{"compound": "amorphous InGaZnO4", "system": "O atom (bonded to 1 Ga and 2 Zn; 3.12 Å from the defect) at an O vacancy (charge +2; the missing O was bonded to 1 Ga and 2 Zn; nearest metals Zn at 2.6 Å, Zn at 2.8 Å, Zn at 2.9 Å, Ga at 2.9 Å and Ga at 3.5 Å)", "method": "LAK on r2SCAN geometries", "remark": "such values missed their lab check; a learned potential made the glass", "C_Q(¹⁷O) [MHz]": 5.57}